Q: What does DFT (PBEsol) give for NbWCN (space group P3m1, No. 156)?
A: The cell volume per atom is 10.6 Å3/atom.

Q: What does HSE06 hybrid DFT give for a sheet of WMoTe4?
A: The calculated E$_g$ is 1.48 eV.

Q: What does PET-OMAD-S+D3(BJ) (machine-learned potential) give for ordered InSb$_{0.25}$As$_{0.5}$P$_{0.25}$ (space group P-42m, No. 111)?
A: The C$_{44}$ is 32.98 GPa, the Poisson's ratio (Voigt–Reuss–Hill average) is 0.314, the estimated Vickers hardness (empirical correlation) is 3.657 GPa, the isotropic aggregate V$_P$ is 3.985 km/s, the transverse acoustic velocity v$_T$ in polycrystalline form is 2.074 km/s and the elastic Debye temperature θ$_D$ is 227.3 K.

Task: estimate the SevenNet-0 (machine-learned potential) result for ordered SbP$_{0.5}$As$_{1.5}$Ga (space group Cm, No. 8).
Answer: bulk modulus 47 GPa

Task: estimate the r2SCAN+D3(BJ) result for ordered Cd$_{0.5}$Hg$_{0.5}$Te (space group P3m1, No. 156).
Answer: C$_{33}$ 73.24 GPa, C$_{44}$ 11.09 GPa, Poisson's ratio (Voigt–Reuss–Hill average) 0.356, isotropic aggregate V$_P$ 2.975 km/s, transverse acoustic velocity v$_T$ in polycrystalline form 1.407 km/s and elastic Debye temperature θ$_D$ 144.5 K

Task: estimate the DFT (PBEsol) result for Li$_2$CoGeO$_4$ (space group P2/m, No. 10) (+2% uniaxial strain along [010]).
Answer: a 5.042 Å, b-axis lattice constant 2.915 Å, unit-cell edge length c 5.158 Å, calculated density 4.885 g/cm³, average nearest-neighbor distance ⟨d$_{NN}$⟩ 1.982 Å and shortest bond length from Ge to its first coordination sphere 1.873 Å

Task: estimate the MACE-MPA-0 (machine-learned potential) result for PtCo$_3$Si$_4$ (space group R3, No. 146).
Answer: C$_{44}$ 74.37 GPa, Poisson's ratio (Voigt–Reuss–Hill average) 0.345, isotropic aggregate V$_P$ 6.237 km/s, transverse acoustic velocity v$_T$ in polycrystalline form 3.031 km/s and elastic Debye temperature θ$_D$ 446.6 K

Q: What does EAM (force field) give for TaW$_2$ (space group Fmmm, No. 69) (-2.4% biaxial strain in the (001) plane) (remark: without LO-TO splitting)?
A: The maximum zone-center phonon frequency (no LO-TO splitting) is 201 1/cm.

Task: estimate the rev-vdW-DF2 result for Al$_2$Au (space group I4/mcm, No. 140) (at 9 GPa).
Answer: average DOS within approximately ±0.2 eV of the Fermi level 0.339 states/eV per atom

Task: estimate the PET-OMat-S (machine-learned potential) result for Ti$_4$NbN$_5$ (space group I4/m, No. 87) (+3% biaxial strain in the (001) plane, other dimensions held).
Answer: energy difference ΔE with respect to the unstrained lattice 33.74 meV atom⁻¹ and average of the two in-plane principal stresses (tension taken as positive) 16.59 GPa

Task: estimate the r2SCAN meta-GGA result for cubic thorium(IV) oxide (-2% biaxial strain in the (001) plane) (remark: doubtful).
Answer: harmonic average of the effective mass of holes over crystal directions 1.207 m₀

Task: estimate the GFN1-xTB (tight binding) result for Ga7P4As3 (space group R3m).
Answer: lowest Γ-point phonon frequency excluding acoustic modes (imaginary reported as negative) 33.88 1/cm

Q: What does DFT (PBE) give for MoMn$_3$O$_8$ (space group P2/m, No. 10) (+2% biaxial strain in the (001) plane)?
A: The magnetization M is 0.29 μB per atom.

Q: What does rSCAN give for Al2PAs (space group R3m) (+1% biaxial strain in the (0001) plane, other dimensions held)?
A: The calculated E$_g$^dir is 2.600 eV.

Task: estimate the SevenNet-l3i5 (machine-learned potential) result for NbSi$_2$O$_6$ (space group C222, No. 21).
Answer: lowest Γ-point phonon frequency excluding acoustic modes (imaginary reported as negative) 31.60 1/cm

Task: estimate the DFT (PBE) result for GeSi$_2$N$_4$ (space group Imma, No. 74) (+0.8% biaxial strain in the (001) plane).
Answer: a 5.668 Å, b-axis lattice constant 5.688 Å, unit-cell edge length c 7.921 Å, calculated density 4.807 g/cm³, average nearest-neighbor distance ⟨d$_{NN}$⟩ 1.844 Å and shortest bond length from Si to its first coordination sphere 1.794 Å

Q: What does DFT (PBEsol) give for a sheet of Sc2Te3?
A: The E$_{vac}$ − E$_{VBM}$ is 5.21 eV.

Task: estimate the PET-MAD-S 1.6+D3(BJ) (machine-learned potential) result for ordered Ga$_{0.25}$Al$_{0.75}$As$_{0.75}$P$_{0.25}$ (space group R3m, No. 160).
Answer: formation energy from the elements -0.58 eV per atom

Task: estimate the PBE+D3 result for Te$_2$Se$_7$ (space group P1, No. 1).
Answer: calculated E$_g$ 0.24 eV

Q: What does mBJ give for LaAlTa2S8 (space group C2)?
A: The effective mass of electrons is 1.45 m₀.

Task: estimate the SevenNet-l3i5 (machine-learned potential) result for a freestanding sheet of SnTe (stannous telluride) (remark: without LO-TO splitting).
Answer: maximum zone-center phonon frequency (no LO-TO splitting) 126 1/cm

Task: estimate the DFT (PBE) result for ordered Ge$_{0.125}$Si$_{0.875}$C (space group R3m, No. 160) (-0.8% biaxial strain in the (0001) plane).
Answer: effective mass of electrons 0.53 m₀

Q: What does DFT-LDA give for Mg$_2$ZnO$_3$ (space group P-3m1, No. 164)?
A: The cell volume per atom is 9.2 Å3/atom.

Task: estimate the PET-MAD-S 1.6 (machine-learned potential) result for 9R Li (space group R-3m) (+2% uniaxial strain along [0001], other dimensions held).
Answer: lowest Γ-point phonon frequency excluding acoustic modes (imaginary reported as negative) 101.8 1/cm